Simulation summary

Calculations on the gas-phase electron-impact dissociative ionization PH + e⁻ → P⁺ + H + 2e⁻ with B2GP-PLYP-D3(BJ)//ωB97X-D3(BJ) (remark: not checked against measurements) yield a thermochemical threshold Eth(0 K) of 13.33 eV. With B2GP-PLYP-D3(BJ)//ωB97X-D3(BJ), we obtain for the gas-phase electron–CHF₂OCH₃ collision process yielding the CHF₂OCH₂⁺ fragment ion, a neutral H atom and 2 free electrons (parent molecule: difluoromethyl methyl ether) (remark: this method's mean absolute error is over its lab check's limit) a thermochemical threshold Eth(0 K) of 11.90 eV.